First-principles data

When IrCo2CuGa4 (space group R-3m) is calculated with HSE06 (remark: doubtful: a missing or small moment may come from starting with too little spin, or none), the formation energy is -0.13 eV/atom.
When trigonal NaLiCuF6 (space group P-31c, No. 163) is calculated with r2SCAN (remark: doubtful: the average over energy may be far from the value at the Fermi level itself, and can even change the other way), the near-Fermi-level density of states (DOS, window half-width ≈ 0.4 eV) is 0.314 states/eV per atom.
We ran MS2 on corundum-type Mg4Ta2O9 (space group P-3c1, No. 165) ((11-20)-plane biaxial strain: +3%) and found that its directional harmonic mean hole mass ⟨1/mh*⟩⁻¹ is 1.191 m_0.
Experiment gives unstrained BaTiO3 (tetragonal, P4mm) a band gap of 3.2 eV (approximate). We ran HSE06 on tetragonal barium metatitanate (shear strain of +3.6% between the [100] and [001] directions) and found that its theoretical E_gap is 3.59 eV.
When orthorhombic TaNbPt8 (space group Cmmm, No. 65) is calculated with HSE06, the theoretical E_gap is 0.00 eV.
When orthorhombic La2YSbP (space group Pmc21, No. 26) is calculated with vdW-DF3-opt1, the theoretical E_gap is 0.00 eV.
When trigonal SrScAg2Ga2 (space group P-3m1, No. 164) is calculated with r2SCAN, the near-Fermi-level density of states (DOS, window half-width ≈ 0.2 eV) is 0.463 states/eV per atom.
When hexagonal SrPd2In (space group P63/mmc, No. 194) is calculated with r2SCAN, the formation energy is -0.69 eV/atom.
When MgCu5O6 (space group P4mm) (at 3 GPa) is calculated with r2SCAN+rVV10, the near-Fermi-level density of states (DOS, window half-width ≈ 0.4 eV) is 0.382 states/eV per atom.
We ran PBEsol on trigonal ScInTe2 (space group P-3m1, No. 164) and found that its near-Fermi-level density of states (DOS, window half-width ≈ 0.2 eV) is 0.172 states/eV per atom, its mean Fermi velocity ⟨vF⟩ is 5.568 10⁵ m/s, its GH is 19.71 GPa, its Young's modulus (Voigt–Reuss–Hill average) is 50.12 GPa, its c11 is 57.39 GPa and its c12 is 22.46 GPa.
When monoclinic C2N4O4Te3 (space group C2/c, No. 15) is calculated with HSE06+D3, the theoretical E_gap is 1.30 eV.
We ran optPBE-vdW on rhombohedral Cd3Pb4S3Se4 (space group R3m, No. 160) and found that its theoretical E_gap is 0.57 eV.
We ran PBEsol on Ga3Al2N2P3 (space group Cm) and found that its theoretical E_gap is 0.00 eV.
We ran HSE06 on hexagonal Nb3Co2Al3 (space group P-62m, No. 189) and found that its near-Fermi-level density of states (DOS, window half-width ≈ 0.2 eV) is 0.267 states/eV per atom, its DOS spin polarization near EF is 29.91 % and its largest on-site spin moment is 1.443 Bohr magnetons.
When tetragonal LiNbIrAl (space group P42/mmc, No. 131) is calculated with HSE06 (remark: doubtful: it includes the strain energy of another functional's geometry), the relative energy vs. F-43m ordering is 169.9 meV per atom.
We ran MACE-MPA-0 (machine-learned potential) on rhombohedral Mg2ZrGeO6 (space group R3, No. 146) and found that its formation energy is -2.70 eV/atom.
When Sn2Zn3Te2O3 (space group P1) is calculated with r2SCAN+D3(BJ)-ATM, the CBM effective mass is 0.36 m_0.
We ran SOGGA11 on orthorhombic CoC4N2H4Br2 (space group Cmmm, No. 65) (remark: doubtful: it includes the strain energy of another functional's geometry) and found that its formation energy is 0.05 eV/atom.
In experiments on SnS (orthorhombic, Pnma), the density is 5.08 g/cm³. We ran r2SCAN on TlI-type stannous sulfide and found that its cell parameter a is 4.086 Å, its length of lattice vector b is 11.80 Å, its c-axis lattice parameter is 4.089 Å, its mass per unit volume is 5.076 g/cm^3, its nearest-neighbor distance averaged over all atoms is 2.571 Å and its shortest Sn–X distance (X in the first shell) is 2.571 Å.
We ran PBEsol+SOC on tetragonal AgCu2PSe4 (space group P-42m, No. 111) (constrained to the AgCu2VSe4 lattice) and found that its near-Fermi-level density of states (DOS, window half-width ≈ 0.2 eV) is 0.823 states/eV per atom.
When trigonal Ge3Cl2Br4 (space group P-3m1, No. 164) ((0001)-plane biaxial strain: +2.4%) is calculated with GLLB-SC, the CBM effective mass is 0.51 m_0.
When tetragonal Ti6IrCu (space group I4/mmm, No. 139) is calculated with PET-MAD-S 1.6 (machine-learned potential), the GH is 49.53 GPa, the Young's modulus (Voigt–Reuss–Hill average) is 130.4 GPa, the c11 is 198.5 GPa, the c12 is 87.87 GPa, the c13 is 104.7 GPa and the c33 is 117.6 GPa.
We ran MACE-MPA-0 (machine-learned potential) on tetragonal La2YO2 (space group I4/mmm, No. 139) and found that its bulk modulus B0 is 33 GPa.
When MnCo7 (space group Fm-3m) is calculated with OFR2, the near-Fermi-level density of states (DOS, window half-width ≈ 0.2 eV) is 1.048 states/eV per atom, the DOS spin polarization near EF is -33.05 % and the largest on-site spin moment is 2.818 Bohr magnetons.